PBEsol+SOC gives Ni9InSb2 (P-3m1) (remark: doubtful: it includes the strain energy of another functional's geometry) a ΔE_mix vs. Pm-3m Ni3In and Pm-3m Ni3Sb of -34.24 meV per atom.